Simulation summary

Compound  Symmetry  Method  Remark  Energy of mixing from Cs2PdHgCl6 and Cs2PdHgI6 in the I4/mmm structure [meV/atom]
Cs2PdHgICl5  I4mm  SevenNet-0 (machine-learned potential)  doubtful: the cell and its end members may not have kept one structure  12.36